First-principles data

compound; symmetry; functional; energy at which direct absorption first reaches 1 per micrometre [eV]; calculated blueshift of the absorption onset from the bandgap [eV]; energy at which direct absorption first reaches 10 per micrometre [eV]; 589 nm absorption coefficient due to k-conserving transitions [per μm]; η_max of an ideal 0.5 μm thick solar cell (direct transitions only) [%]
Zr2O(AsO4)2; Cmce; r²SCAN shifted to the HSE06 gap; 6.35; 0.15; 6.64; 0.00; 0.0